Simulation summary

Crystal; Symmetry; Case; Functional; Result
Ti; P6/mmm; (10-10) surface, 18.5 Å film; PBE; DOS within ~0.2 eV of E_F 1.137 states/eV per atom
As1 Ga2 In1 P2; Cm, #8; neutral Ga vacancy, 30-atom supercell; PBEsol; "theoretical widest gap in the density of states around E_F 0.666 eV; theoretical E_LUMO − E_HOMO 0.000 eV"